Task: estimate the r2SCAN+rVV10 result for rhombohedral AlSSbZn [R3m].
Answer: net spin moment 0.00 μ_B/atom

Q: What does r2SCAN+rVV10 give for tetragonal Cd2InNaTe4 [I-42m]?
A: The ΔE_f is -0.60 eV atom⁻¹.

Measurements on BaF8Y2 (C2/m) find a density of 4.97 g/cm³ (monoclinic, single crystal).
Task: estimate the r2SCAN result for monoclinic BaF8Y2 [C2/m].
Answer: density 5.03 g cm⁻³, energy above the convex hull of competing phases -7 meV atom⁻¹ and cohesive energy 5.98 eV atom⁻¹

Task: estimate the r2SCAN result for hexagonal In3MgSc5 [P6_3/mcm].
Answer: mean atomic volume 22.8 Å^3/atom

Task: estimate the HSE06 result for triclinic Cu2S2SiTe2Zn [P1].
Answer: calculated energy band gap 2.05 eV

Q: What does Boltzmann equation in r2SCAN, with Li's mass set to 63.5 give for wurtz-kesterite Li2S4SnZn (temperature: 300, mass of: Li, mass: 63.5)?
A: The off-diagonal share of the phonon thermal conductivity at 300 K from r2SCAN Boltzmann transport with one atomic species assigned a different mass is 2.81 %, the r2SCAN BTE 4ph share of heat-carrying phonon scattering at T = 300 K with mass substitution on one element is 12.8 %, the mean free path above which phonons carry half of the heat at 300 K (Boltzmann transport equation, r²SCAN, altered mass for one element) is 155.7 nm, the r2SCAN phonon thermal conductivity in the a direction at 300 K from Boltzmann transport theory with one element's mass artificially altered is 6.85 W m⁻¹ K⁻¹, the b-axis lattice thermal conductivity at 300 K (BTE, r2SCAN) with the atomic mass of one element changed is 6.48 W m⁻¹ K⁻¹ and the lattice thermal conductivity along the c axis at 300 K (BTE, r2SCAN, one element's mass modified) is 6.31 W m⁻¹ K⁻¹.

Q: What does r2SCAN+rVV10 give for Sc4Te4Se [I4/m]?
A: The net spin moment is 0.00 μ_B/atom.

Q: What does r2SCAN give for orthorhombic Mg3O8V2 [Cmce]?
A: The maximum zone-center phonon frequency without the nonanalytic correction is 926 cm⁻¹, the Raman shift of the strongest line from 700 to 1400 cm⁻¹ is 883 cm⁻¹, the absolute Raman efficiency of the dominant line in the 700–1400 cm⁻¹ window is 255.4 10⁻⁹ per cm and steradian, the area of the most intense Raman band in the 700–1400 cm⁻¹ range as a percentage of the full-spectrum area is 45 % and the Raman efficiency summed over all non-longitudinal modes between 700 and 1400 cm⁻¹ is 300.1 10⁻⁹ per cm and steradian.

Q: What does evGW0 give for tetragonal Ga4Sb2SeSn [I-42m]?
A: The calculated energy band gap is 0.56 eV.

Task: estimate the r2SCAN result for orthorhombic Ru6Sc5W [Cmmm].
Answer: density 8.79 g cm⁻³, energy above the convex hull of competing phases -14 meV atom⁻¹, cohesive energy 6.05 eV atom⁻¹ and density of states at the Fermi level 0.42 per eV per atom

Q: What does r2SCAN+U give for a (121)-oriented orthorhombic CrGeO5Y surface [Pbam]?
A: The γ_surf is 1.56 J/m2.

Task: estimate the Meep, on r2SCAN result for orthorhombic CuSc2Si3 [Fmmm] (gap: HSE06).
Answer: best focus (BF) difference between two pitches on the photomask 9.2 nm and dense-line contrast of the mask 92.5 %

Task: estimate the r2SCANh result for rhombohedral CuO3Ta [R-3c].
Answer: net spin moment 0.00 μ_B/atom

Task: estimate the r2SCAN+U result for monoclinic Ba3Fe2O6 [P2_1/c].
Answer: modulus of rigidity 22 GPa and Young's modulus of elasticity 58 GPa

Q: What does r2SCAN give for a (110)-oriented monoclinic Bi2O6Te surface [P2_1/c]?
A: The γ_surf is 0.89 J/m2.

Q: What does Boltzmann equation in the hybrid HSE06, with Co's mass set to 27 give for CaCo2O4 [Pnma] (temperature: 300, grain: 20, mass of: Co, mass: 27.0)?
A: The κ_C/(κ_P + κ_C) at T = 300 K (phonon BTE, HSE06, mass substitution on one element) is 2.00 %, the HSE06-BTE ratio of four-phonon to total scattering for heat-conducting modes at T = 300 K, with the mass of one atomic species altered is 4.0 %, the 50% heat accumulation mean free path Λ_50 at 300 K from the Boltzmann transport equation (HSE06, mass substitution on one element) is 42.9 nm, the κ_lat(300 K) along the a axis from the BTE with HSE06 force constants and mass substitution on one element is 19.61 W m⁻¹ K⁻¹, the lattice thermal conductivity along the b axis at 300 K from the Boltzmann transport equation in HSE06 with the atomic mass of one element changed is 57.15 W m⁻¹ K⁻¹ and the lattice thermal conductivity along the c axis at 300 K (BTE, HSE06) with the atomic mass of one element altered is 19.56 W m⁻¹ K⁻¹.